Simulation summary

TaTe2H (R3m) by HSE06+D3(BJ) → calculated band gap 1.79 eV